orthorhombic ordered AgTe0.5Se0.5S (#36) by HSE06 -> calculated Eg 1.9 eV
cubic Ca3Ru4Si4 (#217) by r²SCAN -> Ru quadrupolar coupling magnitude 59.4 MHz, highest ν_NQR(Ru) 17.8 MHz, principal component of the electric field gradient at the silicon site -3.82 ×10²¹ V/m², asymmetry parameter η of the Si EFG tensor 0.00